Simulation summary

r2SCAN+rVV10 run on W(110), with half a layer of O in threefold hollows (2×1), reaction WF6 → WF5* + F* (dissociative adsorption), 1.13 nm² cell (remark: this method missed its lab check on barriers; a structure isn't fully relaxed; the saddle covers only part of the step; the saddle may be that of another motion) finished: activation energy from the adsorbed state = 0.29 eV, TS energy vs. separated reactants = -0.47 eV, Ea,rev = 0.45 eV, ΔE‡_overall, largest rise from any state to a subsequent one = 0.29 eV
rev-vdW-DF2 run on I atom adsorbed on Ru–Si-terminated CsCl-structured RuSi(110) bearing 12.3 F/nm², slab cell with a surface area of 0.97 nm² (remark: the surface itself rearranges; the layer rearranges into a lower form than its reference; the layer has a lower arrangement that the search missed; may include a further rebuilding of the surface) finished: net Bader charge of the adsorbate = -0.05 e, work function shift upon adsorption = -0.31 eV, top harmonic vibrational frequency of the adsorbed species = 121 cm⁻¹
harmonic transition-state theory on optB88-vdW//rev-vdW-DF2 run on Ru(acac)2(CO)2* → Ru(CH3C(O)CHC(CH2)O)(acac)(CO)2* + H* on Ru(0001)/NH (5.7 NH per nm²), 1.59 nm² cell, acac: acetylacetonate (remark: the same calculation in rev-vdW-DF2 missed its lab check on clean surfaces' barriers; may be too fast, as any rise to the separated fragments isn't counted) finished: log10 of the rate constant of the forward reaction in s⁻¹ at 200 °C = 11.2, log10 of the rate constant of the forward reaction in s⁻¹ at 300 °C = 11.5, log10 of the rate constant of the forward reaction in s⁻¹ at 400 °C = 11.7
DFT-LDA run on HfO2 with the monoclinic P21/c structure and dual cation substitution by Ba (3.12%) and Nb (6.25%), 0 GPa, Hf29Nb2BaO64 quasirandom supercell, single configuration (remark: not checked against measurements) finished: ΔE relative to the polar Pca2_1 phase = -40.5 meV per formula unit